First-principles data

Within r2SCAN, Be2 Ge2 P1 Sb3 [#5] is found to have a shear modulus μ of 47 GPa and a tensile modulus of 113 GPa.
Gd2 O5 Zr1 [#63] (temperature: 300) was studied in Boltzmann equation in the hybrid HSE06, where its average phonon linewidth as a percentage of frequency at 300 K from a BTE calculation at the HSE06 level equals 2.02 % and its κ_C/(κ_P + κ_C) at 300 K (phonon BTE, HSE06) equals 3.52 %.
Within r²SCAN+U, FeV2O4 [Fd-3m] is found to have a total magnetic moment per atom of 0.0 μB/atom. Experimentally, it has a saturation moment per atom of 0.151 μB (spinel).
Within an independent-particle absorption spectrum (r²SCAN, shifted to HSE06's gap), Mg3 Mo1 O6 [#148] is found to have an Abbe's number of 15.2, a long-wavelength birefringence in the independent-particle approximation of 0.025, a difference in optical absorption threshold between polarizations of 0.00 eV, a static refractive index in the independent-particle approximation of 2.12, an ε_∞ (IPA) of 4.49 and a photovoltaic efficiency limit for an absorber thickness of 50 nm of 0.0 %.
Al3 Cu2 [#164] was studied in phonons alone in r²SCAN, at 300 K, where its r2SCAN electron mean free path at 300 K, including any spin-orbit correction equals 22.4 nm and its electron-phonon resistivity ρ_e-ph at T = 300 K equals 6.58 uOhm cm.
The (110) surface of BaBiO3 [Pm-3m] was studied in r2SCAN, where its E_vac − E_F equals 4.6 eV.
Pb2Bi2O2S3 [C2/m] was studied in r²SCAN+rVV10, where its κ_L along the highest-κ direction at 300 K (r2SCAN, BTE) equals 2.88 W/mK.
Cd1 O3 Sn1 [#62] was studied in phonons at Γ and the response to a field (r²SCAN), where its static relative permittivity supplied to AMSET equals 25.4 and its effective PO phonon energy ħω_PO equals 49 meV.
Within Boltzmann equation in the hybrid HSE06, Mg2 P4 Si1 Sn1 [#82] (temperature: 300) is found to have a mean phonon thermal conductivity at 300 K from Boltzmann transport with the HSE06 hybrid functional of 17.30 W/mK, a LTC in the most thermally resistive direction at 300 K from the phonon Boltzmann equation at the HSE06 level of 17.13 W/mK, a lattice thermal conductivity anisotropy ratio κ_max/κ_min at 300 K (BTE, HSE06) of 1.01, an average phonon linewidth as a percentage of frequency at 300 K from a BTE calculation at the HSE06 level of 0.60 % and a κ_C/(κ_P + κ_C) at 300 K (phonon BTE, HSE06) of 0.51 %.
Pb1 Pr3 Te2 [#71] was studied in Meep, on r²SCAN, where its extinction ratio of the wire-grid polariser at a wavelength of 365 nm equals 20.4 dB and its wire-grid polarizer transmittance at 365 nm equals 67 %.
O2 Te1 Y2 [#15] (temperature: 300) was studied in Boltzmann equation in the hybrid HSE06, where its mean phonon thermal conductivity at 300 K from Boltzmann transport with the HSE06 hybrid functional equals 5.14 W/mK, its lowest principal lattice thermal conductivity κ_lat at T = 300 K with the HSE06 hybrid functional equals 2.53 W/mK, its lattice thermal conductivity anisotropy ratio κ_max/κ_min at 300 K (BTE, HSE06) equals 2.69, its average phonon linewidth as a percentage of frequency at 300 K from a BTE calculation at the HSE06 level equals 1.79 % and its κ_C/(κ_P + κ_C) at 300 K (phonon BTE, HSE06) equals 4.53 %.
Sc2Se3 [Fddd] was studied in r²SCAN+rVV10, where its compression modulus equals 54 GPa.
Within an independent-particle absorption spectrum (r²SCAN, shifted to HSE06's gap), Bi1 O4 Sc1 [#18] is found to have a calculated blueshift of the optical absorption onset from the electronic band gap of 0.36 eV.
MgBe13 [Fm-3c] was studied in r2SCAN, where its E_f equals 0.0 eV atom⁻¹.
Ba6Sb3O [Cmc21] was studied in r²SCAN+rVV10, where its calculated energy gap equals 0.0 eV.
Within r2SCAN, C1 Sc2(01-13) [#164] is found to have an E_surf of 1.2 J/m^2.
Within r²SCAN+rVV10, Ag4 Au4 Sn1 [#139] is found to have a V/N of 18 Å^3/atom.
Ge1 O9 V3 [#130] was studied in r²SCANh, where its total magnetic moment per atom equals 0.0 μB/atom.
Within r²SCANh, CaGa2O4 [P21/c] is found to have a total magnetic moment per atom of 0.0 μB/atom.
Within r²SCAN+rVV10, Cs3 Na1 S2 [#72] is found to have a compression modulus of 18 GPa.
Within r²SCAN+rVV10, Al4 As1 Sb3 [#215] is found to have a r2SCAN phonon thermal conductivity in the a direction at 300 K from Boltzmann transport theory of 43.72 W/mK, a r2SCAN lattice thermal conductivity κ_L in the b direction at 300 K from the phonon Boltzmann equation of 43.72 W/mK, a κ_L,c(300 K) from DFT (r2SCAN) + phonon BTE of 43.72 W/mK, a phonon mean-free-path at a normalised accumulated thermal conductivity of 0.5 at 300 K (Peierls–Boltzmann equation, r²SCAN) of 412.4 nm, a Tr(κ_L)/3 of the isotopically pure material at 300 K (BTE, r2SCAN functional) of 44.88 W/mK and a four-phonon scattering fraction for heat-carrying modes at 300 K from the Boltzmann transport equation with r2SCAN of 18.0 %.
Within rev-vdW-DF2, beta-InSe [#194] is found to have an E_f of -0.5 eV atom⁻¹. In the lab, InSe (phase not stated) shows a formation enthalpy of -118 kJ/mol, or -0.6115 eV/atom (298.15 K).
Al1 F4 Rb1 [#127] was studied in HSE06, where its calculated minimum direct band gap equals 9.80 eV.
S2 Tb1 [#14] was studied in r²SCAN+rVV10, where its density equals 6.16 g/cm3 and its formation energy with respect to competing phases equals -25 meV atom⁻¹.
Ir2 Pd1 Sc4 [#139] was studied in r2SCAN, where its direction-averaged CLTE at 300 K (full QHA with r2SCAN) equals 8.7 ppm/K, its absolute ratio of negative- to positive-Grüneisen mode contributions to thermal expansion at 300 K, calculated with r²SCAN equals 1 % and its mean linear CTE mismatch with 21 × 10⁻⁶/K at 300 K (r2SCAN) equals 12.7 ppm/K.
Within rev-vdW-DF2, Au3 Cs1 Se2 [#164] is found to have a calculated energy gap of 1.8 eV.
LaTeCl [P4/nmm] (temperature: 300, grain: 20, mass of: Te, mass: 32.0) was studied in Boltzmann equation in the hybrid HSE06, with Te's mass set to 32, where its HSE06 mean phonon thermal conductivity κ_ph from the Boltzmann transport equation for 20 nm grains at 300 K with the mass of one atomic species altered equals 1.79 W/mK.
Within r2SCAN, the (211) surface of KPO2F2 [Pnma] is found to have an E_surf of 0.2 J/m^2.
Within r²SCANh, Bi1 In1 Te1 [#62] is found to have a calculated minimum direct band gap of 1.29 eV, a density of 6.92 g/cm3 and a formation energy with respect to competing phases of -10 meV atom⁻¹.
Hf2NbTc3 [P4/mmm] was studied in r²SCAN+rVV10, where its shear modulus μ equals 95 GPa and its tensile modulus equals 250 GPa.
Ag2HgGeTe2Se2 [C2] was studied in r2SCAN, where its calculated energy gap equals 0.2 eV.
Cd1 P1 Sb1 [#5] was studied in r²SCAN+rVV10, where its E_f equals -0.1 eV atom⁻¹.